First-principles data

Crystal, Case, Theory, Remark, Result
pristine W(100), "one impact of a neutral 15 eV He atom, incident along the normal, on a line that passes 1.45 Å from W at the top and 1.70 Å from W at the top, slab at 0 K, depths below the host's highest atom, negative above it", r²SCAN molecular dynamics, "one trajectory, not a mean", distance from the projectile to the nearest atom at 17 fs 1.20 Å; distance from the projectile to the nearest atom at 18.9 fs 1.33 Å; distance from the projectile to the nearest atom at 27.5 fs 1.74 Å; distance from the projectile to the nearest atom at 33.5 fs 1.97 Å; distance from the projectile to the nearest atom at 41.7 fs 2.53 Å; distance from the projectile to the nearest atom at 47 fs 3.52 Å
a-SiO2 surface model carrying 1.4 free OH per square nanometre, "one impact of a neutral 25 eV Ar atom, incident along the normal, on a line that passes 1.52 Å from O 3.6 Å below the top and 1.12 Å from O 6.3 Å below the top, slab at 0 K, depths below the host's highest atom, negative above it", r²SCAN molecular dynamics, "one trajectory, not a mean; a learned potential made the glass", distance from the projectile to the nearest atom at 1.2 fs 3.35 Å; distance from the projectile to the nearest atom at 7.1 fs 3.01 Å; distance from the projectile to the nearest atom at 13 fs 2.78 Å; distance from the projectile to the nearest atom at 19 fs 2.71 Å; distance from the projectile to the nearest atom at 24.9 fs 2.53 Å; distance from the projectile to the nearest atom at 31 fs 2.07 Å